Simulation summary

compound & symmetry & case & method & remark & result \\
\hline
orthorhombic NiSi & Pmmn & (111) top surface, current along [1-10], single crystal with fully diffuse surfaces, with the a axis shorter than b & r²SCAN + a Boltzmann size-effect model & not checked against measurements; its bulk resistivity comes from a calculation that missed its lab check & line resistivity at 295 K (5 nm CD, aspect ratio 1) 37.2 μΩ cm; line resistivity at 295 K (10 nm CD, aspect ratio 1) 24.4 μΩ cm; line resistivity at 295 K (20 nm CD, aspect ratio 1) 17.7 μΩ cm \\
hydroxyl-terminated monoclinic-phase ZrO2(001) carrying 7.5 bridging OH groups per nm² & - & etch step *Zr + *OH + HF(g) → *Zr-F + H2O(g) (HF turning OH into H2O), 1.07 nm² cell & r²SCAN+rVV10 & - & ZPVE correction to the activation barrier from the adsorbed state -0.04 eV; difference in zero-point vibrational energy between the transition state and the separated reactants 0.05 eV; zero-point energy correction to the pre-reaction adsorption energy 0.09 eV; zero-point contribution to the reaction energy with reactants and products both at infinite separation 0.00 eV \\
RuO* dissociation to Ru* and O* on the Ru(0001) surface & - & - & RPBE//rev-vdW-DF2 & this method puts whole depositions too far uphill & reaction energy at infinite separation of the adsorbed species -0.15 eV \\
cubic TiN & Fm-3m & bound B–vacancy pair, with the vacancy on the N site, & r2SCAN & not checked against measurements & log10 of the vacancy concentration per host atom required to trap 50% of the B at 100 °C -78.3; log10 of the vacancy concentration per host atom required to trap 50% of the B at 400 °C -43.1; log10 of the vacancy concentration per host atom required to trap 50% of the B at 800 °C -26.8 \\